DFT results

adlayer of Me-amd on Al/Cu-terminated η2-CuAl(001) (axes b < c < a), 1.23 nm² cell, Me-amd: N,N'-dimethylacetamidinate / rev-vdW-DF2 / surface work function at 0.8 adsorbates/nm² 3.19 eV / mean atoms-in-molecules (Bader) net charge per adsorbate at 0.8 per square nanometre -0.95 e / surface work function at 1.6 adsorbates/nm² 2.64 eV / mean atoms-in-molecules (Bader) net charge per adsorbate at 1.6 per square nanometre -0.96 e / surface work function at 2.4 adsorbates/nm² 2.25 eV / mean atoms-in-molecules (Bader) net charge per adsorbate at 2.4 per square nanometre -0.97 e
TaN in Fm$\bar{3}$m, #225, free-standing [111] nanowire (d = 0.42 nm), 10 atoms per unit cell, composition Ta$_5$N$_5$ / PBEsol on rescaled r²SCAN geometries (remark: this method missed its lab check on elements' work functions; counted from a Fermi level inside its gap) / WF 3.78 eV
Ti in P63/mmc, free-standing 0.59 nm diameter [10-10] nanowire, 8 atoms per repeat / r2SCAN (remark: this method missed its lab check on elements' work functions; partly reconstructed from the ideal cut; magnetic here, unlike the bulk, perhaps spuriously) / WF 3.26 eV
IrSi in Pnma, free-standing 1.26 nm thick (001) film, 16 atomic layers, both faces Si-terminated and cut 0.89 Å above the next Ir layer / PBEsol on rescaled r²SCAN geometries (remark: this method missed its lab check on elements' work functions) / WF 4.86 eV